Calculated properties

Crystal & Space group & Functional & Remark & Direction-averaged hole mass m_h (harmonic mean) [m_e] \\
\hline
ordered Cs0.5Na0.5F & R-3m & PW91 & doubtful & 2.330 \\